First-principles data

ordered Mo₀.₂₅W₀.₇₅O₂ (Pm3̄m, No. 221) by PBEsol+SOC (remark: doubtful: it includes the strain energy of another functional's geometry) -> MoO₂–WO₂ mixing energy (Fm3̄m endmembers as reference) 24.24 meV/atom
ordered Mo₀.₅W₀.₅O₂ (P4/mmm, No. 123) by RPA@r2SCAN (remark: doubtful: the cell and its end members may not have kept one structure) -> MoO₂–WO₂ mixing energy (Fm3̄m endmembers as reference) -79.14 meV/atom